First-principles data

Calculations on RhPt2Ga2 [P-3m1] with SevenNet-l3i5 (machine-learned potential) yield an elastic tensor component C11 of 215.9 GPa, an elastic tensor component C12 of 156.5 GPa, an elastic tensor component C13 of 137.4 GPa, an elastic tensor component C33 of 226.4 GPa and an elastic tensor component C44 of 7.62 GPa.
With PET-OMAD-S (machine-learned potential), we obtain for HgMg₅O₆ [P3̄m1] (remark: doubtful: the cell is unstable against strain in DFT) an elastic tensor component C11 of 283.0 GPa, an elastic tensor component C12 of 79.79 GPa, an elastic tensor component C13 of 74.53 GPa, an elastic tensor component C33 of 323.6 GPa and an elastic tensor component C44 of -745.3 GPa.
Calculations on Nb₂MoHfGe₂ [I4mm] with GGA-PBEsol (remark: doubtful: the cell is unstable against strain in DFT) yield an elastic tensor component C11 of 164.2 GPa, an elastic tensor component C12 of 201.8 GPa, an elastic tensor component C13 of 132.6 GPa, an elastic tensor component C33 of 325.7 GPa and an elastic tensor component C44 of 39.83 GPa.
With MACE-MPA-0 (machine-learned potential), we obtain for AuNiSr₄ [P4/mmm] an elastic tensor component C11 of 35.95 GPa, an elastic tensor component C12 of 28.92 GPa, an elastic tensor component C13 of 6.20 GPa, an elastic tensor component C33 of 56.47 GPa and an elastic tensor component C44 of 0.20 GPa.
With PET-OMat-S (machine-learned potential), we obtain for HfTa2MoO6 [R3] an elastic tensor component C11 of -15.28 GPa, an elastic tensor component C12 of 308.4 GPa, an elastic tensor component C13 of 181.0 GPa, an elastic tensor component C33 of 245.6 GPa and an elastic tensor component C44 of 60.57 GPa.
With SevenNet-l3i5 (machine-learned potential), we obtain for SnIn2GeN4 [I-42m] (remark: doubtful: the cell is unstable against strain in DFT) an elastic tensor component C11 of 133.8 GPa, an elastic tensor component C12 of 91.82 GPa, an elastic tensor component C13 of 93.04 GPa, an elastic tensor component C33 of 135.2 GPa and an elastic tensor component C44 of -29.80 GPa.
With PET-MAD-S 1.6 (machine-learned potential), we obtain for V4MoC4 [I4/m] an elastic tensor component C11 of -92.11 GPa, an elastic tensor component C12 of -377.0 GPa, an elastic tensor component C13 of 53.16 GPa, an elastic tensor component C33 of 431.1 GPa and an elastic tensor component C44 of 100.8 GPa.
Calculations on MoInZn2 [P4/mmm] with PET-OMat-S (machine-learned potential) (remark: doubtful: the cell is unstable against strain in DFT) yield an elastic tensor component C11 of 154.4 GPa, an elastic tensor component C12 of 68.45 GPa, an elastic tensor component C13 of 39.15 GPa, an elastic tensor component C33 of 95.25 GPa and an elastic tensor component C44 of -49.42 GPa.
With MACE-MPA-0+D3(BJ) (machine-learned potential), we obtain for Ca2SrI6 [P-62m] (remark: doubtful: the cell is unstable against strain in DFT) an elastic tensor component C11 of 5.43 GPa, an elastic tensor component C12 of 68.92 GPa, an elastic tensor component C13 of 22.16 GPa, an elastic tensor component C33 of 30.35 GPa and an elastic tensor component C44 of 15.12 GPa.
With GGA-PBEsol, we obtain for Al₄NbZr [P6/mmm] (remark: doubtful: the cell is unstable against strain in DFT) an elastic tensor component C11 of 128.1 GPa, an elastic tensor component C12 of 147.2 GPa, an elastic tensor component C13 of 90.70 GPa, an elastic tensor component C33 of 198.1 GPa and an elastic tensor component C44 of 78.53 GPa.
With MACE-MPA-0 (machine-learned potential), we obtain for Pt5InAl4 [P4/mmm] (remark: doubtful: the cell is unstable against strain in DFT) an elastic tensor component C11 of 110.9 GPa, an elastic tensor component C12 of 169.3 GPa, an elastic tensor component C13 of 155.5 GPa, an elastic tensor component C33 of 208.8 GPa and an elastic tensor component C44 of -67.97 GPa.
Calculations on CoRhFeSi [F4̄3m] with GGA-PBEsol (remark: doubtful: the cell is unstable against strain in DFT) yield an elastic tensor component C11 of 195.7 GPa, an elastic tensor component C12 of 244.3 GPa and an elastic tensor component C44 of 86.95 GPa.
With GGA-PBEsol, we obtain for HfCuO₃ [R3c] (remark: doubtful: the cell is unstable against strain in DFT) an elastic tensor component C11 of 237.6 GPa, an elastic tensor component C12 of 184.3 GPa, an elastic tensor component C13 of 140.3 GPa, an elastic tensor component C33 of 253.7 GPa and an elastic tensor component C44 of -22.87 GPa.
With GGA-PBEsol, we obtain for Zn₂Mo [R3̄m] (remark: doubtful: the cell is unstable against strain in DFT) an elastic tensor component C11 of 174.6 GPa, an elastic tensor component C12 of 205.9 GPa, an elastic tensor component C13 of 81.19 GPa, an elastic tensor component C33 of 273.6 GPa and an elastic tensor component C44 of 70.03 GPa.
Calculations on KFe2IO6 [R3] with GGA-PBEsol (remark: doubtful: the cell is unstable against strain in DFT) yield an elastic tensor component C11 of 143.4 GPa, an elastic tensor component C12 of 65.12 GPa, an elastic tensor component C13 of 11.40 GPa, an elastic tensor component C33 of 74.34 GPa and an elastic tensor component C44 of -2.71 GPa.
With PET-MAD-S 1.6 (machine-learned potential), we obtain for AuPtZr₂ [P4/mmm] (remark: doubtful: it relaxed to a cell whose proportions differ from the given one's by over 8%) an elastic tensor component C11 of 149.2 GPa, an elastic tensor component C12 of 80.67 GPa, an elastic tensor component C13 of 132.2 GPa, an elastic tensor component C33 of 192.8 GPa and an elastic tensor component C44 of 47.05 GPa.
With GGA-PBEsol, we obtain for HgPb3S3Se [R3m] (remark: doubtful: the cell is unstable against strain in DFT) an elastic tensor component C11 of 57.64 GPa, an elastic tensor component C12 of 83.09 GPa, an elastic tensor component C13 of 50.08 GPa, an elastic tensor component C33 of 84.45 GPa and an elastic tensor component C44 of -18.08 GPa.
With GGA-PBEsol, we obtain for Sc₃CuP₂Te₂ [P4̄m2] (remark: doubtful: the cell is unstable against strain in DFT) an elastic tensor component C11 of 42.86 GPa, an elastic tensor component C12 of 151.9 GPa, an elastic tensor component C13 of 39.99 GPa, an elastic tensor component C33 of 40.67 GPa and an elastic tensor component C44 of -12.33 GPa.
With GGA-PBEsol, we obtain for NaCu2VSe4 [P-42m] an elastic tensor component C11 of 59.18 GPa, an elastic tensor component C12 of 12.51 GPa, an elastic tensor component C13 of 6.85 GPa, an elastic tensor component C33 of 31.55 GPa and an elastic tensor component C44 of -0.51 GPa.
With MACE-MPA-0 (machine-learned potential), we obtain for Al₄GaN₃As₂ [R3m] an elastic tensor component C11 of 128.1 GPa, an elastic tensor component C12 of 47.05 GPa, an elastic tensor component C13 of 24.60 GPa, an elastic tensor component C33 of 115.0 GPa and an elastic tensor component C44 of -3.26 GPa.
Calculations on UAg₃O₄ [I4/mmm] with MACE-MPA-0 (machine-learned potential) yield an elastic tensor component C11 of 142.9 GPa, an elastic tensor component C12 of 111.7 GPa, an elastic tensor component C13 of 53.62 GPa, an elastic tensor component C33 of 60.35 GPa and an elastic tensor component C44 of -15.34 GPa.
Calculations on TaNi2Cu [P4/mmm] with GGA-PBEsol (remark: doubtful: the cell is unstable against strain in DFT) yield an elastic tensor component C11 of 186.7 GPa, an elastic tensor component C12 of 222.1 GPa, an elastic tensor component C13 of 205.3 GPa, an elastic tensor component C33 of 267.8 GPa and an elastic tensor component C44 of 71.97 GPa.
With SevenNet-l3i5 (machine-learned potential), we obtain for SnCd₂Mg [P4/mmm] an elastic tensor component C11 of 56.11 GPa, an elastic tensor component C12 of 39.59 GPa, an elastic tensor component C13 of 38.62 GPa, an elastic tensor component C33 of 51.37 GPa and an elastic tensor component C44 of 0.06 GPa.
Calculations on TlAgSe [P4/nmm] with PET-MAD-S 1.6 (machine-learned potential) yield an elastic tensor component C11 of 45.18 GPa, an elastic tensor component C12 of 16.33 GPa, an elastic tensor component C13 of 22.17 GPa, an elastic tensor component C33 of 25.62 GPa and an elastic tensor component C44 of -2.22 GPa.
With SevenNet-l3i5 (machine-learned potential), we obtain for PbYO₂Cl [I4mm] an elastic tensor component C11 of 94.04 GPa, an elastic tensor component C12 of 41.53 GPa, an elastic tensor component C13 of 14.92 GPa, an elastic tensor component C33 of 28.99 GPa and an elastic tensor component C44 of -0.53 GPa.
With PET-OMAD-S (machine-learned potential), we obtain for W4RhAl5 [P4/m] an elastic tensor component C11 of 305.9 GPa, an elastic tensor component C12 of 123.3 GPa, an elastic tensor component C13 of 148.1 GPa, an elastic tensor component C33 of 268.0 GPa and an elastic tensor component C44 of 84.75 GPa.
Calculations on SnHgPb₃Te₅ [R3m] with PET-OMAD-S (machine-learned potential) yield an elastic tensor component C11 of 47.60 GPa, an elastic tensor component C12 of 42.84 GPa, an elastic tensor component C13 of 34.78 GPa, an elastic tensor component C33 of 54.52 GPa and an elastic tensor component C44 of 2.32 GPa.
With GGA-PBEsol, we obtain for Ni₂PdCuGe₂ [P4mm] (remark: doubtful: the cell is unstable against strain in DFT) an elastic tensor component C11 of 192.2 GPa, an elastic tensor component C12 of 146.6 GPa, an elastic tensor component C13 of 135.0 GPa, an elastic tensor component C33 of 278.8 GPa and an elastic tensor component C44 of -87.11 GPa.
Calculations on InSnAs [F-43m] with LDA (remark: doubtful: the cell is unstable against strain in DFT) yield an elastic tensor component C11 of 45.03 GPa, an elastic tensor component C12 of 48.28 GPa and an elastic tensor component C44 of -19.20 GPa.
With MACE-MPA-0+D3(BJ) (machine-learned potential), we obtain for ZnCs₄P₂ [R3̄m] an elastic tensor component C11 of 22.47 GPa, an elastic tensor component C12 of 8.21 GPa, an elastic tensor component C13 of 9.27 GPa, an elastic tensor component C33 of 33.81 GPa, an elastic tensor component C44 of -9.30 GPa and a highest zone-center phonon frequency of the computed cell of 439.0 cm-1.
Calculations on InKS₂ [P3m1] with GGA-PBEsol (remark: doubtful: the cell is unstable against strain in DFT) yield an elastic tensor component C11 of 69.92 GPa, an elastic tensor component C12 of 31.94 GPa, an elastic tensor component C13 of 23.14 GPa, an elastic tensor component C33 of 95.22 GPa and an elastic tensor component C44 of -22.93 GPa.
Calculations on CdCu₂O₄ [I4₁/amd] with PET-OMat-S (machine-learned potential) yield an elastic tensor component C11 of 157.9 GPa, an elastic tensor component C12 of 29.05 GPa, an elastic tensor component C13 of 25.48 GPa, an elastic tensor component C33 of 40.66 GPa and an elastic tensor component C44 of 15.88 GPa.